Simulation summary

Within revPBE, Sc2GaBAl4N8 [I-4m2, tetragonal] (remark: doubtful: it includes the strain energy of another functional's geometry) is found to have an energy of mixing ΔE_mix (reference states: ScGaAl2N4 and ScBAl2N4, both in space group P-42m) of 40.59 meV atom⁻¹.